Simulation summary

- Au10SnGe (No. 2): PBEsol E_f 0.0 eV per atom
- W2VSi2C5 (No. 156): SCAN+rVV10 E_f 0.2 eV per atom
- TiTaRu2 (No. 63): PBEsol E_f -0.5 eV per atom
- CuIn3As2S2 (No. 115): r2SCAN E_f -0.5 eV per atom
- MgMo2Si2 (No. 127): BLYP E_f -0.2 eV per atom
- Cs2AuCl (No. 123): WC E_f -1.1 eV per atom
- MgLi2SiTe4 (No. 121): PBEsol E_f -0.6 eV per atom
- AgTi2As3 (No. 115): OFR2 E_f -0.5 eV per atom
- MgTaGe (No. 129): PET-OMAD-S (machine-learned potential) E_f -0.3 eV per atom
- CdMg2STe2 (C222): r2SCAN E_f -0.9 eV per atom
- PbSc2HfO6 (No. 146): optB88-vdW (remark: doubtful: it includes the strain energy of another functional's geometry) E_f -3.3 eV per atom
- Mg3Sc3Rh2 (No. 189): r2SCAN E_f -0.5 eV per atom
- NbZrCu2 (No. 99): PBEsol E_f 0.0 eV per atom
- CdZn3O4 (No. 160): LDA (remark: doubtful: it includes the strain energy of another functional's geometry) E_f -1.6 eV per atom
- Mg2SiGeAs4 (No. 82): r2SCAN E_f -0.4 eV per atom
- ZrCoGe (No. 129): r2SCAN+rVV10 E_f -0.7 eV per atom
- La5YMo2O12 (No. 1): PBEsol (remark: not the ground state) E_f -3.0 eV per atom
- GaAlB2As4 (No. 8): SCAN (remark: doubtful: it includes the strain energy of another functional's geometry) E_f -0.1 eV per atom
- AgGa3As2Te2 (No. 115): HSE06 E_f -0.4 eV per atom
- Ti4NbMo3N4 (No. 107): BEEF-vdW E_f -1.0 eV per atom
- Li2MgZnAs2 (No. 115): PET-OMAD-S (machine-learned potential) E_f -0.6 eV per atom
- CsLuCdBr6 (No. 149): MACE-MPA-0 (machine-learned potential) E_f -1.7 eV per atom
- CdIn5 (No. 123): vdW-DF3-opt2 E_f 0.0 eV per atom
- CaNiPdSi2 (No. 119): r2SCAN E_f -0.7 eV per atom
- ZrVC (I-42d): PBEsol E_f -0.4 eV per atom
- MgCuP (No. 216): PBEsol+D3(BJ) E_f -0.4 eV per atom
- Rb2PbF2Cl2 (No. 139): r2SCAN+rVV10+SOC E_f -2.3 eV per atom
- BaAg2SiTeS2Se (No. 8): PBEsol E_f -0.8 eV per atom
- BaSrPtO3 (No. 12): HSE06 E_f -2.1 eV per atom
- RuPt (I41/amd): HSE06 (remark: doubtful: it includes the strain energy of another functional's geometry) E_f 0.0 eV per atom
- SnTi2Se6 (R-3): LDA (remark: doubtful: it includes the strain energy of another functional's geometry) E_f -0.8 eV per atom
- Zr2Ni2GeSi (No. 99): r2SCAN-L E_f -0.8 eV per atom